Simulation summary

r2SCAN+rVV10 run on Sn7TeBr12 [R-3, no. 148], 119Sn nuclear gamma resonance (NGR) spectrum finished: mean isomer shift against CaSnO3 or SnO2 = 4.06 mm/s
r2SCAN+rVV10 run on LaPdScTe3 [P21/m] finished: mean Bader charge (La) = 1.66 e, mean Bader charge (Pd) = -0.40 e, mean Bader charge (Sc) = 1.66 e, mean Bader charge (Te) = -0.97 e
r²SCAN run on Ba3Fe2RhO9 [P63mc] finished: mean spins with what they induce (Rh) = 2.54 μB
r²SCAN run on Ti4In3 [P63/m, no. 176] finished: computed band gap = 0.00 eV